{"compound": "wurtzite beryllium oxide", "space_group": "P6₃mc", "system": "temperature: 300, bands: hse06, carriers: holes, doping: 19", "method": "r²SCAN's bands fitted to HSE06's (with spin-orbit coupling)", "bandgap of the input band structure (HSE06 with SOC) [eV]": 9.57}